Calculations on Y,Mo-codoped polar orthorhombic HfO$_{2}$ (Pca2₁) with 12.5% Y and 6.25% Mo on the cation sites (stress-free, one quasi-random Hf26Y4Mo2O64 cell, uniform polarization reversal with oxygen crossing the cation planes, through Pbcm) with DFT-r2SCAN (remark: the same calculation in r2SCAN+rVV10 missed its lab check; real films switch at far lower fields) yield an E$_{c}$,int from the path's maximum slope, forward direction of 19.9 MV/cm and an E$_{c}$,int from the path's maximum slope, backward direction of 20.4 MV/cm.
With ωB97M-V/C-PCM//B3LYP-D4, we obtain for the aqueous cleavage of the Si-O bond of Si(OH)2-O in the ring Si(OH)2O(SiH2O) (a cluster model of strained SiO2) by F⁻ with NH4⁺ (3 further explicit waters, etchant at 1 mol/L, its parts already together, associative path) (remark: this method missed its lab check) a Gibbs free energy of the reactant complex relative to the separated reactants at 25 °C of 5.1 kJ/mol, a ΔG of TS1 for Si-F bond formation at 25 °C with respect to the separate reactants of 19.1 kJ/mol, a Gibbs free energy of the intermediate (adduct) relative to the separated reactants at 25 °C of -37.9 kJ/mol, a Gibbs free energy change ΔG on going from the separated reactants to the second TS (Si–O scission) at 25 °C of -32.8 kJ/mol and a relative free energy of the product complex (PC) at 25 °C, with the sum of the isolated reactants set to zero of -82.8 kJ/mol.
Calculations on amorphous Ga$_{2}$O$_{3}$ containing one interstitial N$_{2}$ molecule with HSE06 (relaxed in HSE06) (remark: a learned potential made the glass; not checked against measurements; a lower hop is often missed; one hop doesn't show how mobile it is) yield a σ of the lowest single-hop migration energy E$_{m}$ of N$_{2}$ over void-adjacent sites (q = 0) of 0.76 eV.
Calculations on yttrium diffusion by exchange with a vacancy in TiSi$_{2}$ (Cmcm, no. 63) (on Ti's site, paired with a vacancy of Ti, axes a < c < b) with PBEsol on r²SCAN geometries (remark: the same calculation in r2SCAN missed its lab check; an upper bound) yield an activation energy of diffusion at a fixed vacancy concentration of 5.75 eV.
Calculations on missing O atom near the interface of a SiO$_{2}$ film on GaN(1$\bar{1}$00) (5.4 Å into the amorphous SiO2 from interface 1, at a site bonded to 2 Si, Fermi level at the VBM of GaN, against O2 molecules) with DFT-r2SCAN (remark: one site in one model; not checked against measurements) yield a defect formation energy in charge state +2 of 4.52 eV, a defect formation energy in charge state +1 of 5.44 eV and a defect formation energy in charge state 0 of 5.13 eV.
With rev-vdW-DF2, we obtain for the band of the bend of OH bonded to two Al (mixed with the bend of OH bonded to two Al and Hf; the lower in wavenumber of 2 such; one mode per cell) at the reacting site after the step O-H* + HfBr4 → O-HfBr3* + HBr on hydroxylated α-Al2O3(0001), with 15.3 bridging OH per nm² (1.4 nm² cell) (remark: such values missed their lab check in r2SCAN+rVV10; the product may have lower forms) a vibrational frequency in the harmonic approximation of 834 1/cm.
With DFT-HSE06, we obtain for the zinc-nitrogen pair (Zn$_{In}$–N$_{O}$) in bixbyite In$_{2}$O$_{3}$ (charge -1, spin 1/2, on the In site with 6 O at a mean 2.19 Å, about C1 symmetry, nucleus: In with 1 N at 2.11 Å and 5 O at 2.20 to 2.23 Å, 2.11 Å from the atom with the most spin) a ¹¹⁵In nuclear quadrupole coupling constant of -216 MHz, an EFG asymmetry parameter η of 0.64, a ∫(ρ↑ − ρ↓) dV over the atom's Voronoi cell of -0.007 electrons, a s-orbital spin population in the atom's PAW sphere of -0.008 electrons, an atomic p spin population ρ$_{p}$ (PAW sphere) of -0.007 electrons and an integrated d spin density inside the atomic PAW sphere of 0.002 electrons.
With r²SCAN+rVV10, we obtain for the band of the rock of CH3 bonded to N (the 2nd highest in wavenumber of 4 such; one mode per cell) at the reacting site after the step O-H* + SiMe2(NMe2)2 → O-SiMe(NMe2)2* + CH4 on amorphous SiO$_{2}$ surface with 4.1 OH groups per nm² (1.5 nm² cell) (remark: not checked against measurements; one small patch, and a learned potential made the glass; the product may have lower forms) an IR intensity per cell with the field normal to the surface of 23 km/mol.
Calculations on Ga on Zr's site next to La on Zr's site in monoclinic ZrO2 (P21/c) (in its lowest form at each charge) with DD-r²SCAN (remark: not checked against measurements) yield a relaxation volume in charge state -2 with the Fermi level at the valence band maximum of 13.1 Å^3, a relaxation volume ΔV$_{rel}$ of the -2 charge state, Fermi energy at the conduction band edge of 12.5 Å^3, a rate of change of the formation energy with equibiaxial tensile strain in (001), charge -2, Fermi level at the top of the valence band of -159 meV/% and a dE_f/dε (uniaxial stress ∥ [100], tensile ε > 0, q = -2, E$_{F}$ = E$_{VBM}$) of -150 meV/%.
With HSE06 on r²SCAN+rVV10 geometries, we obtain for Sc-doped tetragonal (P42/nmc) ZrO$_{2}$ with Sc on 12.5% of cation sites and compensating vacancies on 3.12% of O sites (clamped to the polar phase's (001) plane at -2% biaxial strain, in its own lowest orientation, one quasi-random Zr28Sc4O62 cell) (remark: the same calculation in r2SCAN+rVV10 missed its lab check; the polar phase is strongly distorted) a relative energy (polar Pca2_1 film = 0) of -19.6 meV per formula unit.
With LAK with a full core hole on r²SCAN geometries, we obtain for an O atom (of a hydroxyl; neighbours Ga at 1.94 Å (which has 5 O), Ga at 2.02 Å (5 O); H at 0.974 Å; 0.97 Å from the defect) at interstitial H (charge +1; as a hydroxyl; nearest metals Ga at 2.4 Å, Ga at 2.5 Å, Ga at 2.9 Å, In at 3.0 Å and Ga at 3.1 Å) in a-InGaO (In:Ga = 1:5) (1 eV broadening, energy scale calibrated to ZnO's measured peak) (remark: such values missed their lab check; a learned potential made the glass; includes a lasting rearrangement of the glass) an O K-edge absorption threshold (taken at a cross-section of 0.25 Mb) of 533.91 eV, a spectral centroid E$_{c}$ of the oxygen K-edge absorption in the range 528 to 548 eV of 539.58 eV, an O K-edge XAS peak position (1st of 3 peaks) of 535.9 eV, a position of the 2nd of 3 oxygen K-edge absorption peaks of 538.8 eV and an O K-edge XAS peak energy E$_{peak}$ (3rd of 3) of 543.5 eV.
Calculations on ZrO$_{2}$ in the tetragonal P42/nmc phase with 3.12% barium and 3.12% molybdenum substitution on the cation sublattice (stress-free, one quasi-random Zr30BaMoO64 cell) with DFT-r2SCAN (remark: not checked against measurements) yield a calculated band gap E$_{g}$ (counting any defect levels) of 2.6 eV.
With transition-state theory with Eckart tunneling on ωB97M-V//ωB97X-D3(BJ), we obtain for the reaction of SiCl$_{2}$(NH$_{2}$)$_{2}$ with NH$_{3}$ to form SiCl(NH$_{2}$)$_{3}$ and HCl in the gas phase (remark: this method missed its lab check on rates) a log10 of the reaction efficiency k/k$_{coll}$ at 100 °C in the high-pressure limit of -6.3, a log10 of the reaction efficiency k/k$_{coll}$ at 200 °C in the high-pressure limit of -5.9, a log10 of the reaction efficiency k/k$_{coll}$ at 300 °C in the high-pressure limit of -5.7 and a log10 of the reaction efficiency k/k$_{coll}$ at 400 °C in the high-pressure limit of -5.6.
Calculations on the aqueous cleavage of the Si-O bond of Si(OH)2-O in the ring Si(OH)2O(SiH2O)3 (a cluster model of SiO2) by water (helped by NH3) (3 further explicit waters, etchant at 1 mol/L, associative path) with ωB97M-V/C-PCM//B3LYP-D4 (remark: this method missed its lab check; the change with temperature is unreliable) yield a log10 of the Eyring rate constant per bond (s⁻¹) at 80 °C and 1 M etchant of 0.9.
With LAK with a full core hole on r²SCAN geometries, we obtain for an O atom (neighbours Ga at 1.92 Å (which has 4 O), Zn at 1.96 Å (4 O), Zn at 2.07 Å (4 O), Zn at 2.08 Å (4 O); 2.9 Å from the defect) at an O vacancy (charge +2; the missing O was bonded to 2 In and 2 Zn; nearest metals In at 2.4 Å, Zn at 2.4 Å, In at 2.4 Å, Zn at 2.5 Å and Zn at 3.2 Å) in amorphous InGaZnO4 (cooled at 270 K/ps) (1 eV broadening, energy scale calibrated to ZnO's measured peak) (remark: not checked against measurements; a learned potential made the glass) a height of the only peak in the O K-edge absorption cross-section of 1.30 Mb.
Calculations on one H2O molecule in SnO$_{2}$ in the amorphous state (at one cell's lowest site, centred 2.3 Å from the nearest atom of the undisturbed glass, closest contact H to O 1.38 Å, at rest) with r²SCAN+rVV10 (remark: a learned potential made the glass; for the intact gas, which may also react with the glass) yield a net AIM charge on the molecule of 0.01 e, a maximum bond length in the molecule of 1.076 angstrom, a maximum atomic displacement of the glass of 0.35 angstrom and a ΔE$_{strain}$ of the amorphous host of 0.50 eV.
Calculations on oxygen-site carbon (C$_{O}$) in hexagonal La$_{2}$O$_{3}$ (P$\bar{3}$m1, no. 164) (net spin 1 μB at charge +1 and 2 μB at charge 0, in a metastable form at charge 0) with HISS (remark: one charge is never the lowest (negative U); from an extrapolated curve; such barriers missed their lab check, and real ones can be far lower) yield a classical electron trapping barrier from configuration-coordinate potential energy curves, defect charge +1 before capture of 0.02 eV and a Marcus-theory energy barrier to electron capture, initial charge +1 of 0.02 eV.
With r²SCAN+rVV10, we obtain for the band of the symmetric stretch of H bonded to B and Ge (mixed with the antisymmetric stretch of H bonded to B and Ge; one mode per cell) at the reacting site after the step B2H6(g) → BH3* + BH3(g) (at the two atoms of one dimer (bare Ge and bare Ge)) on otherwise H-covered Ge(001)-2×1 (2.6 nm² cell) (remark: the product may have lower forms) a vibrational frequency in the harmonic approximation of 1537 1/cm and a harmonic vibrational frequency upon H-to-D isotopic substitution of 1105 1/cm.
With DFT (LDA), we obtain for an antiparallel bilayer of GaSe-type AlSe on PtSe2 sliding from AbC AccA to AbC BaaB stacking (sites lettered from the bottom, anions in capitals, strained to a common lattice) (remark: not checked against measurements) a peak interlayer shear stress (out of AbC BaaB stacking) of 381 MPa.
With r²SCAN+rVV10, we obtain for sphalerite-structure GaN:(Li,Ta) with 4.17 at.% Li and 4.17 at.% Ta relative to all cations (stress-free, one quasi-random Ga44Li2Ta2N48 cell) a CN_eff(N) of 3.9 and an average first-shell bond length of N of 1.948 angstrom.
With r²SCAN+rVV10, we obtain for the band of the rock of CH3 bonded to N (mixed with the rock of CH3 bonded to C; the higher in wavenumber of 2 such; 2 modes per cell) at the reacting site before the step N-Hf(NH2)(NEtMe)2* + NH3 → N-Hf(NH2)2(NEtMe)* + HNEtMe (earlier: Hf(NEtMe)4 binds at N-H and loses NEtMe as HNEtMe, then NH3 replaces the grafted group's NEtMe with NH2, releasing HNEtMe) on β-Si3N4(0001) with 6.0 NH2 and 6.0 NH per nm² (1.5 nm² cell) (remark: such values missed their lab check in r2SCAN+rVV10) an ω$_{harm}$ (intensity-weighted mean) of 1235 1/cm.
Calculations on F-43m InSb containing 4.5×10²⁰ cm⁻³ of Bi_Sb defects (3.12% of Sb sites) (periodic array of neutral dopants, at the undoped r2SCAN+rVV10 lattice, no spin-orbit coupling) with TASK on r²SCAN geometries (remark: not checked against measurements) yield a VBM shift upon doping, with host-core alignment of 0.017 eV, a Bloch character retained by the valence band edge of 100 %, a percentage contribution of bismuth to the valence band maximum (VBM) of 2.8 %, a conduction-band shift ΔE$_{c}$ relative to the undoped crystal, aligned at the host cores of -0.030 eV, a spectral weight retained by the conduction band edge of 99 % and a Bi contribution to the conduction band minimum of 1.7 %.
With DFT-r2SCAN, we obtain for the recoil ejection of I from the surface of hydrogen-terminated silicon (111) surface (one H per topmost atom) after replacing 5.2 hydrogen atoms per square nanometer with iodine (kick along the outward normal to the I atom, which has 1 I-Si bond to the surface and is outermost, 1.15 nm² cell at 0 K) (remark: Bader's method divides the host's own bonds unreliably) a mean Bader charge on the bonded Si neighbors before the kick of 0.37 e.
Calculations on a shorted capacitor of tetragonal (P42/nmc) ZrO2 (100) between Rh(110) electrodes (8 cation planes thick, clamped to the polar phase's lattice, pseudocubic indices, fourfold axis in the plane along the polar phase's long axis, fcc Rh strained to fit the film, abrupt single-domain model) with r²SCAN+rVV10 (remark: not checked against measurements) yield a magnitude of the film's internal electric field along the surface normal of 0.0 MV/cm.
Calculations on interstitial H in Ti5Si3 (P63/mcm) (under 1 bar of H2, if no compound forms) with r²SCAN+rVV10 on rescaled r²SCAN geometries (remark: not checked against measurements; beyond the dilute limit, so only a formal value) yield a log₁₀ c$_{eq}$ (dissolved H atoms per host atom, T = 100 °C) of 5.5, a log₁₀ c$_{eq}$ (dissolved H atoms per host atom, T = 400 °C) of 1.2 and a log₁₀ c$_{eq}$ (dissolved H atoms per host atom, T = 800 °C) of -0.7.
Calculations on the In solute atom at the (111) surface of Ir (Fm$\bar{3}$m, no. 225) (unreconstructed, with the B step (close-packed, with a triangular microfacet), on the vicinal (332) surface with terraces 12.5 Å wide, one In per 8.1 Å of step, with In as an adatom on the terrace, in an fcc hollow) with DFT-PBEsol (remark: not checked against measurements; on a coarse k-mesh) yield a relative energy (lowest-energy terrace adatom site set to zero) of 0.03 eV.
With binary-encounter-Bethe (BEB) theory on G0W0 levels//ωB97X-D3(BJ), we obtain for gaseous AsH2 (name: arsenic dihydride) (remark: not checked against measurements) an electron energy E$_{max}$ at peak ionization cross section of 54 eV.
Calculations on the vacancy-indium pair (V$_{N}$–In$_{Ga}$) in wurtzite GaN (P6$_{3}$mc, no. 186) (charge +2, spin 1/2, about Cs symmetry, nucleus: Ga with 4 N at 1.94 to 1.95 Å, 3.29 Å from the atom with the most spin, mean of 2 alike) with PBEsol on HSE06 geometries yield a ∫(ρ↑ − ρ↓) dV over the atom's Voronoi cell of 0.004 electrons.
With harmonic transition-state theory on optB88-vdW//rev-vdW-DF2, we obtain for conversion of the ring species cyclo[CCHCH$_{2}$CH$_{2}$CHCHCH$_{2}$CH]* to cyclo[CCH$_{2}$CH$_{2}$CHCCHCH$_{2}$CH]* with release of H* onto Pt(111) (remark: the same calculation in rev-vdW-DF2 missed its lab check on barriers) a log10(k$_{f}$/s⁻¹) at 200 °C of 7.6, a log10(k$_{f}$/s⁻¹) at 300 °C of 8.5, a log10(k$_{f}$/s⁻¹) at 400 °C of 9.1 and a log10 of the reverse reaction rate per site in s⁻¹ at unit coverages and 300 °C of 5.9.
With ωB97X-D3(BJ), we obtain for the transition state of the gas-phase protolysis Ni(CH2CHCH2)Cp + CH3CH2OH → Ni(CH3CH2O)Cp + CH3CHCH2 (singlet path) (remark: spin-contaminated) an imaginary frequency magnitude of 1435 1/cm, a net Hirshfeld charge on the first reactant moiety of 0.04 e and a magnitude of the net spin population on the first reactant's atoms of 0.02.
With DD-PBE0 on HSE06 geometries, we obtain for the fluorine-boron pair (F$_{O}$–B$_{Si}$) in sinoite (Si$_{2}$N$_{2}$O) (charge -1, spin 1/2, about C1 symmetry, nucleus: Si with 1 F at 1.69 Å and 3 N at 1.79 to 1.91 Å, with the most spin) (remark: this charge is never the stable one) a ∫(ρ↑ − ρ↓) dV over the atom's Voronoi cell of 0.553 electrons.
With r²SCAN+rVV10, we obtain for lanthanum-doped HfO$_{2}$, antipolar orthorhombic phase (Pbca), 6.25% of cation sites doped, 1.56% of oxygen sites vacant as compensation (clamped to the polar phase's (001) plane at +3% biaxial strain, in its own lowest orientation, one quasi-random Hf30La2O63 cell) an average Bader charge of La of 2.15 e, an average Bader charge of Hf of 2.73 e and an average Bader charge of O of -1.37 e.